DFT results

As measured, CdO (Fm-3m) has a smallest direct gap of 2.28 eV. We ran DFT-HSE06 on cubic cadmium oxide [#223] and found that its theoretical E_g^dir is 1.552 eV.
We ran HSE12s+SOC on the (010) surface of monoclinic GaAl2P2Sb [#8] (10.0 Å thick) and found that its theoretical E_g^dir is 1.470 eV.